{"compound": "Co₂ZnAl", "space_group": "#123", "method": "r2SCAN", "permittivity at 633 nm (ε1)": 0.04, "permittivity at 633 nm (ε2)": 21}
{"compound": "ScCoAl₄", "space_group": "#51", "method": "r2SCAN", "elastic constant (C44) [GPa]": 93.5, "elastic constant (C55) [GPa]": 76.5, "elastic constant (C66) [GPa]": 95.5}
{"compound": "LaCu₂Zn₅", "space_group": "#71", "method": "r2SCAN", "permittivity at 633 nm (ε1)": -14, "permittivity at 633 nm (ε2)": 15}
{"compound": "Ti6VBi2", "space_group": "P-62m", "method": "r2SCAN", "electrons per atom (filled shells, Bi 6p)": 3.8, "band centre from the Fermi level (filled shells, Bi 6p) [eV]": -3.68}